Calculated properties

Ir4 Ru1 [I4/m] by r2SCAN meta-GGA → bulk modulus 372 GPa
HfTiGe [I4/mmm] by r2SCAN meta-GGA → bulk modulus 138 GPa